crystal & space group & theory & result \\
\hline
CuIn2AsTe2 & I-4m2 & r2SCAN+rVV10 & magnetization M 0.00 μ_B/atom \\
AuBa$_{24}$In$_{16}$P$_{31}$ & P1, triclinic & HSEsol & ΔE$_f$ -0.91 eV atom⁻¹ \\